Simulation summary

* loss of one Cl atom from adsorbed MoO₂Cl₂ to the Mo(110) surface, leaving MoO₂Cl* and Cl*, at a NH precoverage of 7.1 per nm², cell cross-section 1.12 nm^2: RPBE//rev-vdW-DF2 (remark: the layer has a lower arrangement that the search missed; the layer rearranges into a higher form than its reference, and a lower one may exist; the search may have missed a lower arrangement of the layer) transition-state energy relative to the gas-phase reactant -1.92 eV, transition-state destabilization relative to the clean surface, both energies referenced to the gas (positive = less stable) 0.47 eV
* the reaction RuCp2* → Ru(cyclo[CCHCHCHCH])(Cp)* + H* on Ru(0001) precovered with 1.3 (Cp) per nm², 1.59 nm² cell: rev-vdW-DF2 (remark: this method missed its lab check on clean surfaces' barriers; any barrier to entering the layer is left out) transition-state energy relative to the gas-phase reactant -0.61 eV